We ran HSE03 on Au2CdSe3SiTe in #8 and found that its calculated minimum vertical band gap is 0.630 eV and its mh* (harmonic average over directions) is 0.525 m₀.
We ran DFT-HSE06 on V6C3B in R3 and found that its calculated band gap is 0.00 eV.
We ran DFT-r2SCAN on ordered Hf0.5Ti0.5GeO4 in #44 (-0.75% biaxial strain in the (001) plane) and found that its calculated band gap is 2.13 eV.
When Zr3Mo2C2N3 in R3m (at 5 GPa) is calculated with DFT-r2SCAN, the lattice parameter a is 3.233 Å, the crystallographic density Dx is 7.700 g/cm³, the ⟨dNN⟩ is 2.207 Å and the average distance from the Zr site to its 6 nearest neighbors is 2.283 Å.